First-principles data

Calculations on Ag_Sn point defect in suspended monolayer SnO with r²SCAN+rVV10+SOC (remark: such values missed their lab check) yield a (2−/1−) defect level above the top of the valence band of 3.71 eV, a (2−/1−) defect level below the bottom of the conduction band of -0.31 eV and an ε(-1/-2) − E_vac of -2.15 eV.
With HSE06, we obtain for Ta_Si in β-silicon nitride (total magnetic moment 1 μB for q = 0 and 0 μB for q = -1) (remark: the spin is unsure; a lower electronic state was found; such energies were too low in their lab check) a vertical luminescence energy for conduction-band electron capture, initial defect charge 0 of 0.51 eV, a vertical photoionization energy for electron emission from charge state -1 of 2.71 eV, a vertical PL energy, valence band hole captured by the defect at q = -1 of 3.06 eV and a vertical optical ionization energy, hole to the valence band, initial charge state 0 of 5.26 eV.
With rev-vdW-DF2, we obtain for Mo(CH3NCH2)(N(CH3)2)3 adsorbed on Mo(110) a d_min(Mo_ads-Mo_surf) of 2.49 Å, a d_min(C–Mo), adsorbate C to surface Mo of 2.34 Å, a d_min(H–Mo), adsorbate H to surface Mo of 2.11 Å, a d_min(N–Mo), adsorbate N to surface Mo of 2.15 Å, a C-H bond length of the adsorbed species of 1.14 Å and a longest Mo-N bond length in the adsorbate of 2.37 Å.
Calculations on the reaction Hf(OtBu)4 → Hf(OtBu)3* + OtBu* (Hf(OtBu)4 = tetrakis(tert-butoxo)hafnium) on amorphous Al2O3 with 7.2 OH per nm² (2.22 nm² cell, gas at 10 Pa) with transition-state theory on HSE06-D3(BJ)//r²SCAN+rVV10 (remark: r2SCAN+rVV10 missed its lab check on sticking probabilities; includes a surface proton's move; one patch of a glass that a learned potential made; the saddle may be that of another motion; the slab has a lower form; with estimated vibrations) yield a lg(k/s⁻¹) for the reaction starting from the adsorbed state, 250 °C of 6.1.
With RPBE, we obtain for SiH4 on clean W(110) (coverage 0.88 per nm², reacted: split into SiH3 (on W) and H (on W), 1 Si-H bond opened) (remark: the same calculation in r2SCAN+rVV10 missed its lab check; other products may be lower) a ΔE_ads, reactive, from the gas phase (exothermic < 0) of -2.54 eV.
With r2SCAN, we obtain for a freestanding (100) thin film (t = 1.86 nm) of nickel monoaluminide [Pm-3m] (thickness 13 atomic layers, two Al-terminated surfaces, T = 300 K, I ∥ [010]) (remark: not checked against measurements) a Sharvin conductance per width GSh/W at a Fermi-level offset of -0.2 eV of 23.8 G₀/nm, a Sharvin conductance per width GSh/W at a Fermi-level offset of -0.1 eV of 23.0 G₀/nm, a Sharvin conductance per width GSh/W at a Fermi-level offset of +0.1 eV of 24.0 G₀/nm and a Sharvin conductance per width GSh/W at a Fermi-level offset of +0.2 eV of 23.9 G₀/nm.
With RPBE//r²SCAN+rVV10, we obtain for the reaction Mo(PhEt)2 → C16H19Mo* + H* (by C-H scission, with the H going to the surface's N; Mo(PhEt)2 = bis(ethylbenzene)molybdenum) on bare (100) face of TiN (in-plane cell area 1.16 nm²) (remark: r2SCAN+rVV10 missed its lab check on barriers; a structure isn't fully relaxed; crowded by its periodic images) a ΔETS (vs. separated reactants) of 2.04 eV.
With HSE06, we obtain for the Cu_i–C_Si center in alpha-quartz silica [P3221] (charge 0, spin 1/2, about C2 symmetry, nucleus: Cu with 2 O at 1.78 Å and 1 C at 1.91 Å, part of the defect and with the most spin) (remark: transition-metal guests' couplings missed their lab check; much of the isotropic part may be the PAW potential's error; the orbital term is left out, and may be large) a ⁶³Cu principal hyperfine coupling constant (smallest in magnitude) of 14.2 MHz, a middle-magnitude principal ⁶³Cu HFCC of 47.2 MHz, a ⁶³Cu principal hyperfine coupling constant (largest in magnitude) of -710 MHz and a core spin-polarization contribution to A_iso(⁶³Cu) of -174 MHz.